Simulation summary

compound & symmetry & case & theory & remark & result \\
\hline
product complex of the gas-phase ligand exchange Hf(N(CH3)2)3Cp + AlH3 → HfH(N(CH3)2)2Cp + AlH2(N(CH3)2) & - & singlet state & ωB97X-D3(BJ) & - & molar entropy at 298 K and 1 bar referenced to the isolated reactants -188.8 J/(mol K); N–Al distance for the extra bond between the two reactants 1.92 angstrom; Mayer bond index of the additional N–Al bond joining the two reactants 0.68; q$_{Hirshfeld}$ (first reactant fragment) 0.23 e \\
free-standing (211) slab of antipolar orthorhombic (Pbca) ZrO$_{2}$ with 5 cation layers & - & hkl in the 10.1 × 5.3 × 5.1 Å cell setting, NH-for-O substitution at 4 per 91 Å² on each face & r2SCAN on r2SCAN+rVV10 geometries & not checked against measurements; sensitive to the arrangement of H & absolute electrostatic potential energy difference between the vacuum regions on either side of the slab 0.00 eV \\
wurtzite GaN & P63mc & Be on Ga's site next to Be on Ga's site, charge -1, Cs symmetry, local vibrational mode: the highest of 9 & r2SCAN & may lie within the host's longitudinal optical band & isotopic shift in harmonic frequency on replacing ¹⁴N with ¹⁵N at a site 1.70 Å from the defect's Be -4.4 cm-1 \\
bare NiO(100) & - & etch step *OH + *OH → *O + H2O(g) (H2O forming from OH and a neighbouring OH; once the site has reacted with 2 HF), 1.38 nm² cell & RPBE//r2SCAN+rVV10 & not checked against measurements; no Hubbard U; the initial surface may have a lower form; the reference surface relaxed to a lower form & reaction energy to the separated products 0.77 eV \\
amorphous Ga-Zn oxide (Ga:Zn = 1:5) & - & O atom (bonded to 4 Zn at 1.94 to 2.02 Å), defect-free, quenched sample 3 & r2SCAN & such values missed their lab check; a learned potential made the glass & C_Q(¹⁷O) -1.30 MHz; asymmetry η$_{Q}$ of the quadrupole coupling tensor 0.61 \\
gaseous LaH(NMe2)2 & - & name: bis(dimethylamido)hydridolanthanum & binary-encounter-Bethe (BEB) theory on G0W0 levels//ωB97X-D3(BJ) & not checked against measurements & total cross section for ionization by electron impact at 50 eV 24.2 Å²; total cross section for ionization by electron impact at 70 eV 25.0 Å²; total cross section for ionization by electron impact at 100 eV 24.0 Å²; total cross section for ionization by electron impact at 200 eV 18.6 Å²; total cross section for ionization by electron impact at 500 eV 10.7 Å²; total cross section for ionization by electron impact at 1000 eV 6.45 Å² \\
surface-fluorinated monoclinic HfO$_{2}$(-111) (F areal density 18.3 nm⁻²) & - & recoil ejection of HfF5 from the surface, 11.4 eV outward normal kick, whole HfF$_{5}$ moiety with shared ligands, anchored by 3 Hf-O and 7 F-Hf bonds, Hf 1.78 Å below the highest atom, 1.31 nm² cell, 0 K, 1 trajectory & r2SCAN molecular dynamics & may be off, as the trajectory didn't conserve energy well & potential energy gain after 20.04 fs 2.22 eV; potential energy gain after 44.04 fs 3.25 eV; potential energy gain after 74.04 fs 6.21 eV; potential energy gain after 109.49 fs 6.94 eV; potential energy gain after 157.51 fs 7.84 eV; potential energy gain after 214.01 fs 7.05 eV \\
H loss from adsorbed SiH$_{3}$Cl to give SiH$_{2}$Cl* and H* on Ni/Si-terminated NiSi(111) with 7.8 atoms/nm² of predeposited Ni & - & cell cross-section 1.16 nm^2 & rev-vdW-DF2 & this method missed its lab check on clean surfaces' barriers; an adsorbed state may be short-lived; it may split as it lands; the saddle is mainly another motion than the bond's breaking & forward barrier E$_{a}$,fwd, referenced to the adsorbed reactant 0.00 eV \\
magnesium-doped o-Hf$_{0.75}$Zr$_{0.25}$O$_{2}$ (Pbcn), dopant content 3.12% of cation sites, compensating oxygen-vacancy content 1.56% of oxygen sites & - & no applied stress, one SQS realization with cell contents Hf$_{23}$Zr$_{8}$MgO$_{63}$ & r2SCAN+rVV10 & not checked against measurements & energy above the polar orthorhombic phase (Pca2_1) 86.4 meV per formula unit \\
single Mn adatom at a type-A step edge (square microfacet) of Ru(0001) & - & - & r2SCAN+rVV10 & this method missed its lab check on barriers; the program warned about an electronic state; the slab's magnetism may be an artefact & E$_{a}$ for step descent by exchange (initial state at the upper step edge) 0.842 eV; Ehrlich–Schwoebel barrier for exchange (step-descent saddle energy minus terrace saddle energy) 0.942 eV \\
reaction TiCpCl3* → TiCl3* + (Cp)* on Al-terminated Al3Ti(110) precovered with 2.9 CH3CH(CH2)CH3 per nm² & - & cell cross-section 1.4 nm^2 & harmonic transition-state theory on rev-vdW-DF2 & this method missed its lab check on clean surfaces' barriers; the barrier may be too high, as the path starts above the reactants' lowest state; the layer rearranges into a higher form than its reference, and a lower one may exist; the search may have missed a lower arrangement of the layer; may be too fast, as any rise to the separated fragments isn't counted & log10(s$_{r}$) at 300 °C, with s$_{r}$ the reactive sticking coefficient without blocking by the layer -12.4 \\
a-GaZnO (Ga:Zn = 5:1) & - & Ga atom (bonded to 5 O; 3.80 Å from the defect) at interstitial H (charge +1; as a hydroxyl; nearest metals Ga at 2.4 Å, Ga at 2.4 Å, Ga at 2.8 Å, Ga at 3.0 Å and Ga at 3.1 Å) & HSE06 on r2SCAN geometries & such values missed their lab check; a learned potential made the glass & quadrupole interaction constant C_Q of the ⁷¹Ga nucleus -16.4 MHz \\
uncovered (0001) surface of the hexagonal phase of La$_{2}$O$_{3}$ & - & ordered monolayer of the sulfonic acid C6H6O3S (R-SO3H → RSO3* + H*, R = phenyl, H* on a surface anion), molecular coverage 2.99 nm⁻², 2 per periodic cell & rev-vdW-DF2 & this kind of calculation missed its lab check; such tilts were far too large; includes a rearrangement of the surface & mean θ$_{tilt}$ (tail axis to surface normal) 2 ° \\
(Zn, Mo)-codoped GaN in the rocksalt structure (37.5% and 12.5% of cation sites, respectively) & - & no applied stress, one SQS realization with cell contents Ga$_{24}$Zn$_{18}$Mo$_{6}$N$_{48}$ & r2SCAN+rVV10 & - & mean q$_{B}$(Ga) 1.72 e; mean q$_{B}$(Zn) 1.19 e; mean q$_{B}$(Mo) 2.29 e; mean q$_{B}$(N) -1.59 e \\
Ta(NMe2)5 adsorbed on bare β-Si3N4(0001) & - & molecular adsorption, coverage 0.67 nm⁻² & r2SCAN+rVV10 & the surface is metastable, as it has a lower form; at best metastable, as a reacted form is lower in r2SCAN+rVV10 & Q$_{Bader}$(adsorbate), net -0.14 e; adsorption-induced change in vacuum level, ΔE$_{vac}$ -1.87 eV \\
a-InGaO (In:Ga = 1:1) & - & Ga atom (with a share of the trapped electrons; neighbours O at 1.87, 2.08 and 2.11 Å; nearest metal In at 2.96 Å; 3.32 Å from the defect) at an O vacancy holding one H (charge -1; as H on metal; the missing O was bonded to 3 In and 1 Ga; nearest metals Ga at 1.9 Å, In at 2.4 Å, In at 2.6 Å, In at 2.7 Å and In at 3.1 Å) & LAK ΔSCF on r2SCAN geometries & not checked against measurements; a learned potential made the glass; it may ionize in a larger cell; metals trap two of the electrons, and in HSE06 such forms are almost never as stable as charge +1; includes a lasting rearrangement of the glass; without the cell's charged background, about 0.2 eV higher per unit of positive charge & Ga 2p core-level binding energy shift relative to the Ga average in the defect-free film -0.74 eV \\